r2SCAN+SOC predicts that Sc-site Mg (Mg_Sc) (next to 2 As, 3 P and 1 Sb) in Sc6P3As2Sb (P-1) (1 in 18) (remark: doubtful: it includes the strain energy of another functional's geometry) has an energy of substitution of 2.42 eV. mBEEF predicts that Co2NiPd5 (P2/m) has a magnetization M of 0.81 μB per atom. LDA gives a neutral Fe-on-Au antisite in Hf5Fe2Au (I4/mcm) (32-atom cell) a near-Fermi-level density of states (DOS, window half-width ≈ 0.4 eV) of 0.968 states/eV per atom. r2SCAN gives Co-site Pd (Pd_Co) (7-fold site) in Ta4Co5Sb5 (I-4) (1 in 10) a cell length a of 9.317 Å, a cell length c of 5.946 Å, a doped-site bond distance d_avg, averaged over the 7 nearest neighbours of 2.631 Å and a change in average atomic volume of 1.764 %. r2SCAN predicts that a (11-20)-oriented AgCu6 surface (R-3) (10.2 Å film) has a near-Fermi-level density of states (DOS, window half-width ≈ 0.2 eV) of 0.322 states/eV per atom. r2SCAN+SOC gives delta-WN (P-6m2) a near-Fermi-level density of states (DOS, window half-width ≈ 0.4 eV) of 0.516 states/eV per atom. HSE06 gives a (10-10)-oriented Mg6PtAg2 surface (P-3m1) (8.1 Å film) (remark: doubtful: it includes the strain energy of another functional's geometry) a surface energy σ of 0.88 J/m^2. r2SCAN gives Mn substituting for Y in Y2C3N6 (C2/m, monoclinic) (1 out of 6) (remark: doubtful: the result may have an error that comes from the set-up or the analysis) a doped-site bond distance d_avg, averaged over the 7 nearest neighbours of 2.292 Å. rVV10 gives a sheet of PtSSe (R-3m) (1 layer) a cleavage energy of 0.47 J/m^2. LDA gives the (100) surface of Mg2SSe (Pmmn) (3.8 Å film) a VBM depth below vacuum of 5.75 eV. PBEsol predicts that Co3PtCu8Al2 (Pm) has a formation energy of -0.02 eV atom⁻¹. LDA predicts that famatinite-type Cu3SbSe4 has a near-Fermi-level density of states (DOS, window half-width ≈ 0.4 eV) of 0.372 states/eV per atom.